Calculated properties

a Si dangling bond (backed by three N) with added O near the interface of Si3N4 on the polar faces of Al0.25Ga0.75N, 1.0 Å into the amorphous Si3N4 from interface 2, the N face, (000-1), of Al0.25Ga0.75N against Si3N4; r2SCAN meta-GGA (remark: one site in one model; the site was built around H, so may be tight; a lower structure may be missing; the passivant also bonds to other atoms; not checked against measurements); defect passivation energy with a reservoir of O$_2$ molecules and a mid-gap Fermi level in Al$_{0.25}$Ga$_{0.75}$N (negative for an exothermic reaction) -2.73 eV; passivation reaction energy (negative if exothermic) from H2O, releasing H2 (Fermi level at mid-gap of Al0.25Ga0.75N) -0.24 eV
V_N–O complex near the pseudomorphic Al$_{0.25}$Ga$_{0.75}$N/GaN(0001) interface, 1.0 Å into the Al0.25Ga0.75N from interface 1, the Ga face, (0001), of GaN against Al0.25Ga0.75N; r2SCAN meta-GGA (remark: one site in one model; not checked against measurements); defect passivation energy with a reservoir of O$_2$ molecules and a mid-gap Fermi level in GaN (negative for an exothermic reaction) -5.36 eV; passivation reaction energy (negative if exothermic) from H2O, releasing H2 (Fermi level at mid-gap of GaN) -2.88 eV
a regular Si-Si bond with added O near the interface of Si4O5N2 on Si(001), 0.1 Å into the amorphous Si4O5N2 from interface 2; HISS (remark: one site in one model; a lower state of another sort isn't counted; the defect moves or rebonds away from this site; not checked against measurements); passivation reaction energy ΔE$_r$ (products minus reactants, O$_2$ molecules as the atom reservoir, E$_F$ at mid-gap of Si) -3.63 eV; passivation energy ΔE$_{pass}$ with H$_2$O as precursor and H$_2$ as by-product (negative = exothermic), E$_F$ at midgap of Si -0.87 eV